First-principles data

## Na2ZnSiTe4 [I-4]
vdW-DF-C09 results
remark: doubtful: it includes the strain energy of another functional's geometry
ΔHf: -0.43 eV/atom

## rubidium indium bismuth hydride RbInBiH [R3m]
GGA-PBEsol results
ΔHf: -0.21 eV/atom